Simulation summary

## bixbyite indium oxide (Ia-3, cubic), substitutional Hg on the In site (Hg_In), In site type: 6 × O at mean 2.19 Å, spin polarization 0 μB at q = +1 and 1 μB at q = 0
DD-r2SCAN results
transition level above valence band (+1/0): 1.23 eV
transition level below conduction band (+1/0): 2.29 eV

## adjacent Co_W–O_Se complex in free-standing monolayer 2H-WSe2
r2SCAN+rVV10 + spin-orbit coupling results
remark: such values missed their lab check
transition level above valence band (+1/0): -0.05 eV
transition level below conduction band (+1/0): 1.46 eV
transition level relative to the vacuum level (+1/0): -5.13 eV
transition level above valence band (0/-1): 0.93 eV
transition level below conduction band (0/-1): 0.48 eV
transition level relative to the vacuum level (0/-1): -4.16 eV